Simulation summary

crystal; space group; theory; result
Pt2InSb; P-6m2; DFT-PBEsol; "smallest principal value of the phonon-limited resistivity tensor at 300 K 7.75 micro-ohm cm; ρ_max/ρ_min over crystal directions 3.08; resistivity due to phonon scattering at 77 K, calculated with Ziman's formula 2.07 micro-ohm cm; phonon-limited temperature coefficient of resistivity α (300 K) 0.345 % per K; Drude scattering time τ at 300 K 11.5 fs; Drude plasma frequency ω_p from PBEsol 6.52 eV"
aluminum diboride; #191; DFT-PBEsol; "smallest principal value of the phonon-limited resistivity tensor at 300 K 3.32 micro-ohm cm; ρ_max/ρ_min over crystal directions 1.15; resistivity due to phonon scattering at 77 K, calculated with Ziman's formula 0.10 micro-ohm cm; phonon-limited temperature coefficient of resistivity α (300 K) 0.55 % per K; Drude scattering time τ at 300 K 16.4 fs; Drude plasma frequency ω_p from PBEsol 9.06 eV"
Ca1 Ni2 P2 Sr1; #187; DFT-r2SCAN; "smallest principal value of the phonon-limited resistivity tensor at 300 K 12.06 micro-ohm cm; ρ_max/ρ_min over crystal directions 27.14; ρ_ph(77 K) from Ziman's formula with r2SCAN 2.22 micro-ohm cm; temperature coefficient of resistivity (TCR) due to electron-phonon scattering at 300 K, calculated with r2SCAN 0.38 % per K; r2SCAN Drude scattering time τ at 300 K 12.9 fs; intraband plasma energy at the r2SCAN level 4.61 eV"
Ti5N4S; R-3m; DFT-PBEsol; "smallest principal value of the phonon-limited resistivity tensor at 300 K 48.80 micro-ohm cm; ρ_max/ρ_min over crystal directions 2.40; resistivity due to phonon scattering at 77 K, calculated with Ziman's formula 4.78 micro-ohm cm; phonon-limited temperature coefficient of resistivity α (300 K) 0.427 % per K; Drude scattering time τ at 300 K 5.2 fs; Drude plasma frequency ω_p from PBEsol 3.93 eV"
Nb3N4; Amm2; DFT-PBEsol; "smallest principal value of the phonon-limited resistivity tensor at 300 K 40.74 micro-ohm cm; ρ_max/ρ_min over crystal directions 16.67; resistivity due to phonon scattering at 77 K, calculated with Ziman's formula 4.04 micro-ohm cm; phonon-limited temperature coefficient of resistivity α (300 K) 0.461 % per K; Drude scattering time τ at 300 K 9.3 fs; Drude plasma frequency ω_p from PBEsol 2.95 eV"
Ba3Al2Ge2; Immm; DFT-PBEsol; "smallest principal value of the phonon-limited resistivity tensor at 300 K 46.86 micro-ohm cm; ρ_max/ρ_min over crystal directions 25.09; resistivity due to phonon scattering at 77 K, calculated with Ziman's formula 19.42 micro-ohm cm; phonon-limited temperature coefficient of resistivity α (300 K) 0.352 % per K; Drude scattering time τ at 300 K 10.6 fs; Drude plasma frequency ω_p from PBEsol 2.12 eV"
YPtP; P-6m2; DFT-PBEsol; "smallest principal value of the phonon-limited resistivity tensor at 300 K 26.67 micro-ohm cm; ρ_max/ρ_min over crystal directions 1.22; electrical resistivity of a square nanowire 8 nm wide at 300 K 35.5 micro-ohm cm"
calcium nickel nitride; #131; DFT-r2SCAN; "smallest principal value of the phonon-limited resistivity tensor at 300 K 2.90 micro-ohm cm; ρ_max/ρ_min over crystal directions 41.81; temperature coefficient of resistivity (TCR) due to electron-phonon scattering at 300 K, calculated with r2SCAN 0.45 % per K"
sodium zinc antimonide; #129; DFT-PBEsol; "smallest principal value of the phonon-limited resistivity tensor at 300 K 235.14 micro-ohm cm; ρ_max/ρ_min over crystal directions 12.21"
B4 Sc1 V1; #71; DFT-PBEsol; "smallest principal value of the phonon-limited resistivity tensor at 300 K 9.18 micro-ohm cm; ρ_max/ρ_min over crystal directions 1.17; resistivity due to phonon scattering at 77 K, calculated with Ziman's formula 0.40 micro-ohm cm; phonon-limited temperature coefficient of resistivity α (300 K) 0.50 % per K; Drude scattering time τ at 300 K 54.0 fs; Drude plasma frequency ω_p from PBEsol 2.99 eV"
ThCr2Si2-type YIr2Si2; -; DFT-PBEsol; "smallest principal value of the phonon-limited resistivity tensor at 300 K 11.01 micro-ohm cm; ρ_max/ρ_min over crystal directions 2.24; electrical resistivity of a square nanowire 8 nm wide at 300 K 20.9 micro-ohm cm"
PdCdBi; F-43m; DFT-PBEsol; "smallest principal value of the phonon-limited resistivity tensor at 300 K 10.84 micro-ohm cm; ρ_max/ρ_min over crystal directions 1.00; electrical resistivity of a square nanowire 8 nm wide at 300 K 23.6 micro-ohm cm"
NaTi2O2N; P-3m1; DFT-PBEsol; "smallest principal value of the phonon-limited resistivity tensor at 300 K 37.16 micro-ohm cm; ρ_max/ρ_min over crystal directions 70.95; resistivity due to phonon scattering at 77 K, calculated with Ziman's formula 5.52 micro-ohm cm; phonon-limited temperature coefficient of resistivity α (300 K) 0.41 % per K; Drude scattering time τ at 300 K 5.1 fs; Drude plasma frequency ω_p from PBEsol 4.15 eV"
B2 HfOs; -; DFT-PBEsol; "smallest principal value of the phonon-limited resistivity tensor at 300 K 3.67 micro-ohm cm; ρ_max/ρ_min over crystal directions 1.00; resistivity due to phonon scattering at 77 K, calculated with Ziman's formula 0.54 micro-ohm cm; phonon-limited temperature coefficient of resistivity α (300 K) 0.36 % per K; Drude scattering time τ at 300 K 65.0 fs; Drude plasma frequency ω_p from PBEsol 4.53 eV"
Ba1 P2 Pd2; #123; DFT-PBEsol; "smallest principal value of the phonon-limited resistivity tensor at 300 K 17.35 micro-ohm cm; ρ_max/ρ_min over crystal directions 3.09; resistivity due to phonon scattering at 77 K, calculated with Ziman's formula 3.69 micro-ohm cm; phonon-limited temperature coefficient of resistivity α (300 K) 0.37 % per K; Drude scattering time τ at 300 K 12.2 fs; Drude plasma frequency ω_p from PBEsol 4.23 eV"
Ge1 Si1 Te2 Zr2; #115; DFT-PBEsol; "smallest principal value of the phonon-limited resistivity tensor at 300 K 24.56 micro-ohm cm; ρ_max/ρ_min over crystal directions 2.37; resistivity due to phonon scattering at 77 K, calculated with Ziman's formula 4.30 micro-ohm cm; phonon-limited temperature coefficient of resistivity α (300 K) 0.37 % per K; Drude scattering time τ at 300 K 42.7 fs; Drude plasma frequency ω_p from PBEsol 1.94 eV"